DFT results

At the hybrid DFT (HSE06) level, tetragonal Sr2CaAu (P4mm) (remark: doubtful) shows a Fermi velocity averaged over the Fermi surface of 3.392 10⁵ m/s.
According to DFT (r2SCAN), trigonal SrYZn2Ga2 (P-3m1) has a c33 of 74.44 GPa, a c44 of 33.08 GPa, a Poisson's ratio (Hill) of 0.204, a polycrystalline longitudinal sound velocity of 4.518 km/s, an isotropic aggregate V_S of 2.753 km/s and a θ_D from the mean sound velocity of 321.4 K.
At the HSE06+BSE level, Ca2NH (R3m) shows an E_b (lowest direct exciton) of 0.518 eV and an energy of the first bright exciton of 2.554 eV.
According to hybrid DFT (HSE06), BaNi2Ge2O7 (I4/mmm) (remark: not the ground state) has a ΔH_f of -1.76 eV/atom.
According to DFT-PBEsol, tetragonal Ni2AuCd (P4/mmm) (+1% uniaxial strain along [100], other dimensions held) (remark: without LO-TO splitting) has a top zone-centre optical mode of 226 1/cm.
At the HSE12s level, TaMoSi3C5 (R3m) shows a volume of 11.5 Å^3/atom.
At the DFT-PBEsol level, Sr2Zn2In2GaPb3 (C2) shows a ΔH_f of -0.24 eV/atom.
At the PBE0 level, Rb2AuAgTe2 (C2/m) (on the lattice of Rb2AuAgSe2) shows a calculated smallest valence-to-conduction band gap at the same k-point of 2.789 eV.
At the evGW@r2SCAN level, triclinic PdSe2Br6 (P-1) (at 2 GPa) shows a calculated band gap E_g of 2.29 eV.
According to hybrid DFT (HSE06), tetragonal AgCu2Sn (I-4m2) has a calculated band gap E_g of 0.00 eV.
At the DFT (r2SCAN) level, monoclinic Ac4N2Se3 (C2/m) shows a static ε_r of 17.2.
According to hybrid DFT (HSE06), hexagonal NbVN2 (P-6) has a DOS near E_F (about ±0.4 eV) of 0.060 states/eV per atom.
At the DFT-PBEsol level, tetragonal AgCd2GaS4 (I-42m) (remark: doubtful: two programs disagree under PBEsol) shows a lattice contribution to the c-axis thermal conductivity at 300 K of 3.005 W m-1 K-1.
At the hybrid DFT (HSE06) level, LaYSbN2 (I4mm) shows a DOS near E_F (about ±0.2 eV) of 0.482 states/eV per atom.
At the DFT (r2SCAN) level, Rb2InBiI6 (R-3) (-3.6% biaxial strain in the (11-20) plane) (remark: without LO-TO splitting) shows a top zone-centre optical mode of 116 1/cm.
At the vdW-DF-C09 level, cubic Sc3MgO (Pm-3m) (on the lattice of Sc3ZnO) shows a DOS near E_F (about ±0.2 eV) of 0.524 states/eV per atom.
At the CHGNet 0.3.0 (machine-learned potential) level, tetragonal LuScV2O8 (I-4m2) shows a bulk modulus of 135 GPa.
According to GAM, rhombohedral In3Al2PSb4 (R3m) (+3% biaxial strain in the (0001) plane) (remark: without LO-TO splitting) has a top zone-centre optical mode of 403 1/cm.
According to DFT (LDA), trigonal RbCaSbI6 (P312) (remark: doubtful: it relaxed to a cell whose proportions differ from the given one's by over 8%) has a volume of 42.5 Å^3/atom.
According to r2SCAN+D3(BJ), monoclinic SrTiF5 (C2/c) (at 1.5 GPa) has a volume of 15.9 Å^3/atom.
According to DFT (r2SCAN), tetragonal Mg2ZnN2 (I4/mmm) has a volume of 11.9 Å^3/atom.
At the DFT (r2SCAN) level, hexagonal BaAgSb (P6_3/mmc) shows a ΔH_f of -0.93 eV/atom.
At the DFT (r2SCAN) level, monoclinic Na2LiFe3O6 (C2/m) shows a calculated band gap E_g of 0.83 eV.
At the DFT (r2SCAN) level, In3AsSb2 (I-4m2) shows a frequency of the lowest Γ-point optical mode (negative values denote imaginary frequencies) of 40.35 1/cm, an average κ_L at 300 K of 11.31 W m-1 K-1, an in-plane (⊥ c) lattice thermal conductivity at 300 K of 11.96 W m-1 K-1, a lattice contribution to the c-axis thermal conductivity at 300 K of 10.01 W m-1 K-1 and an isotopically pure lattice thermal conductivity κ_pure at 300 K, averaged over x, y and z of 11.36 W m-1 K-1.
At the hybrid DFT (HSE06) level, trigonal InGaPAs (P3m1) (+1.6% biaxial strain in the (10-10) plane, other dimensions held) shows a calculated smallest valence-to-conduction band gap at the same k-point of 0.577 eV, a strain energy E_s of 6.402 meV per atom and an average in-plane stress (tensile positive) of 2.543 GPa.
At the BEEF-vdW level, Sc8Te7S5 (C2) (on the lattice of Sc8Se7S5) shows a calculated band gap E_g of 0.00 eV.
At the DFT-PBEsol level, monoclinic NaCl2 (C2/m) shows a density of 2.098 g/cm^3, a mean nearest-neighbour distance of 2.549 angstrom, a lattice parameter along the a axis of 19.29 angstrom, a cell parameter along the b axis of 3.882 angstrom, a unit cell dimension c of 3.992 angstrom and a ∠(a, c) of the conventional cell of 96.03 °.
According to PET-MAD-S 1.6 (machine-learned potential), cubic Cs2MgGeCl6 (Fm-3m) (on the lattice of Cs2CdGeCl6) (remark: without LO-TO splitting) has a top zone-centre optical mode of 258 1/cm.
According to MACE-MPA-0 (machine-learned potential), orthorhombic TiNb2Mo3 (Cmm2) (+3.6% biaxial strain in the (100) plane) has a volume of 17.5 Å^3/atom.
At the PET-MAD-S 1.6 (machine-learned potential) level, trigonal CsYHgF6 (P312) (+2% uniaxial strain along [0001], other dimensions held) shows a strain energy E_s of 0.641 meV per atom and a uniaxial tensile stress (negative in compression) of 0.443 GPa.
According to DFT (LDA), tetragonal Li3PS4 (I-42m) (remark: doubtful: it includes the strain energy of another functional's geometry) has a ΔH_f of -1.02 eV/atom.
According to DFT (r2SCAN), tetragonal BeHg4Se5 (I-4) (+2% biaxial strain in the (001) plane) (remark: without LO-TO splitting) has a top zone-centre optical mode of 425 1/cm.